Calculated properties

At the PET-OMAD-S (machine-learned potential) level, a neutral V_Ti center (next to 8 Ti) in IrTi3 (Fm-3m) (Ir-rich limit, 32-atom supercell) shows a formation energy of -0.31 eV.
At the r²SCAN+rVV10 level, Au4Ba3Pd4Ru (P2) shows a volume of 21.0 Å³ per atom.